First-principles data

r2SCAN gives the Ir2 Mo1 Ti3(100) surface (Cmmm) (6.5 Å thin film) a surface formation energy of 2.61 J/m2. r2SCAN gives the Co_Ru defect (site 4 of 9) in Ir5 Ru9 (P3m1) (Co doping level: 11.1%) (remark: doubtful) a total spin magnetic moment of the cell of 1.971 μ_B. rVV10 predicts that Se6 Te1 Ti2 (C2/m) (remark: without LO-TO splitting) has a highest optical phonon frequency at Γ of 264 1/cm. MACE-MPA-0 (machine-learned potential) gives Cu3 Fe2 Ni3 Pt2 (Pm) a Voigt–Reuss–Hill shear modulus of 70.88 GPa, a Young's modulus E in the Hill approximation of 186.9 GPa, a highest Γ-point phonon frequency of the simulation cell of 256.0 1/cm, an excess enthalpy over a mechanical mixture of R3m FePtNi3 and R3m FePtCu3 of 6.265 meV atom⁻¹, a Poisson's ratio from the Hill-averaged bulk and shear moduli of 0.318 and a longitudinal sound speed in the polycrystalline material of 4.850 km s⁻¹. WC predicts that the La6 N1 S2 Se3(010) surface (C2/m) (18.4 Å thin film) (remark: doubtful: it includes the strain energy of another functional's geometry) has a surface formation energy of 1.02 J/m2. r2SCAN+D3(BJ) predicts that the P_Se defect (site 2 of 4) in Hf1 Se8 Sn2 Zr1 (P-3m1) (1 of 24 replaced) has an a-axis length of 3.787 Å, a unit-cell parameter c of 24.69 Å, a mean distance between the dopant and its 3 nearest neighbours of 2.599 Å and a volume change per atom of -0.992 %. HSE06+D3 gives an isolated sheet of Bi4 Sb2 Se4 Te5 (Cm) (2-layer) a calculated E_g of 0.89 eV. HSE06 predicts that the Ir1 K1 S2(11-20) surface (P-3m1) (11.0 Å thin film) has a surface formation energy of 0.91 J/m2. DD-RSH-CAM predicts that a neutral Ti-on-W antisite in K2TiWN4 (I-4) (40-atom cell) has a calculated energy separation between the highest filled and lowest empty states of 0.000 eV, a total spin magnetic moment of the cell of 2 μ_B and a largest on-site spin moment of 0.385 μ_B. optB88-vdW gives the neutral H_i defect in Ir2 La2 Ni1 (C2/m) (30 atoms per supercell) a mean density of states in a window of roughly ±0.4 eV centred on E_F of 0.650 states/eV per atom. PBE0 gives wurtzite AlAs (P63mc) a calculated E_g of 3.03 eV. As measured, AlAs (sphalerite, F-43m) has a band gap of 2.23 eV (298 K). PBEsol gives a (110) thin film of Bi1 Ga1 Sn1 (roughly 12 Å in thickness, outermost Ga sites occupied by Al) a calculated E_g of 0.00 eV. HSE06 gives the Mg2 Nb2 O7(110) surface (C2/m) (10.4 Å thin film) a mean nearest-neighbour distance of 1.890 Å, a film thickness (nucleus to nucleus) of 9.390 Å and a smallest interatomic separation of 1.820 Å. HSE06 predicts that the Al_Sn defect in Ru2 Sn1 Zr1 (Fm-3m) (1 of 8 replaced) has a mean density of states in a window of roughly ±0.4 eV centred on E_F of 0.135 states/eV per atom. PBEsol predicts that Cd6 Fe1 (Cmcm) has a reflectance at 589 nm of 67.86 %, a refractive index at a wavelength of 589 nm of 3.727, an extinction coefficient κ (λ = 589 nm) of 4.902, a refractive index at a wavelength of 193 nm of 0.346 and an extinction coefficient κ (λ = 193 nm) of 1.636. r2SCAN predicts that Mo substituting for Mn in TiW2Mn (F-43m) (1 in 8) has an a-axis length of 6.167 Å, a mean distance between the dopant and its 8 nearest neighbours of 2.704 Å and a volume change per atom of 1.129 %. PBEsol+U gives the (100) face of triuranium octaoxide (U3O8) (Cmmm) (10.4 Å thin film) (remark: doubtful: it includes the strain energy of another functional's geometry) a surface formation energy of 0.40 J/m2. PBEsol gives the (10-10) surface of Sc2ZrAl6 (P6/mmm) (13.3 Å film) a calculated E_g of 0.00 eV. r2SCAN+rVV10 gives ordered Al2Se1.5S1.5 (Cm) an average volume per atom of 21.2 Å³ per atom. r2SCAN predicts that C4 Hf1 Nb1 Ti2 (Cm) has a mean density of states in a window of roughly ±0.2 eV centred on E_F of 0.221 states/eV per atom. r2SCAN+rVV10 gives Si substituting for Ga (site 2 of 3) in In4Ga3AlSb8 (Cm) (1 in 6) (remark: doubtful) a substitution energy of 1.37 eV. SG4 gives the (001) surface of InI2 (Pnna) (16.6 Å film) (remark: doubtful: it includes the strain energy of another functional's geometry) a surface formation energy of 0.00 J/m2. PBEsol gives the (110) surface of TmHg (Pm-3m) (7.8 Å film) a total magnetic moment per atom of 0.63 μ_B/atom. HSE06 gives Ag1 In2 Ni3 (P-6m2) a mean density of states in a window of roughly ±0.4 eV centred on E_F of 0.427 states/eV per atom.